{"formula": "tungsten carbide (10-10) [P-6m2]/PtSn(10-10) [P6₃/mmc] junction, fit 2", "xc": "r2SCAN+rVV10", "work of separation [J/m²]": 1.94, "shortest nearest-neighbour distance across the interface [Å]": 2.13, "contact potential difference (CPD) [eV]": 0.870}
{"formula": "2D heterostructure SiH/BiBrTe", "xc": "r2SCAN+rVV10", "binding energy per unit area [meV/Å^2]": 7.69, "d_interlayer [Å]": 2.88, "interfacial dipole shift [eV]": -0.0176}
{"formula": "molybdenum dioxide (100) [P4₂/mnm]/aluminum nitride (11-20) [P6₃mc] junction", "xc": "r2SCAN+rVV10", "shortest nearest-neighbour distance across the interface [Å]": 1.75, "interface dipole (ID) [eV]": 1.70}
{"formula": "platinum(111) [Fm-3m]/tellurium trioxide (0001) [R-3c] junction", "xc": "r2SCAN+rVV10", "shortest nearest-neighbour distance across the interface [Å]": 1.96, "interface dipole (ID) [eV]": -2.64}